DFT results

Within PET-MAD, by classical dynamics, anatase (titanium dioxide) (element: O, temperature: 1200, vacancies: 2) is found to have a log₁₀ of the oxygen self-diffusion coefficient (or its upper limit) from molecular dynamics with a universal machine-learning potential at 1200 K with 2% of O sites vacant of -6.62 cm²/s, a log σ_ion (or upper bound) for O from uMLIP MD at T = 1200 K and 2% O-site vacancy concentration of -0.42 S/cm and an Arrhenius barrier E_act for O diffusion at a vacancy fraction of 2% on O sites, by MD with a universal ML force field of 0.11 eV. Within PET-MAD, by classical dynamics, bismuth oxide (space group P-421c) (element: O, temperature: 1200, vacancies: 2) (remark: from simulated cells that differ widely) is found to have a log₁₀ of the oxygen self-diffusion coefficient (or its upper limit) from molecular dynamics with a universal machine-learning potential at 1200 K with 2% of O sites vacant of -5.38 cm²/s, a log σ_ion (or upper bound) for O from uMLIP MD at T = 1200 K and 2% O-site vacancy concentration of 0.04 S/cm and an Arrhenius barrier E_act for O diffusion at a vacancy fraction of 2% on O sites, by MD with a universal ML force field of 1.30 eV.